First-principles data

Task: estimate the AM05 result for intermetallic Ag4Li3Zn (Im-3m, cubic) (remark: doubtful).
Answer: mixing enthalpy with respect to Pm-3m AgZn and Pm-3m AgLi -25.20 meV/atom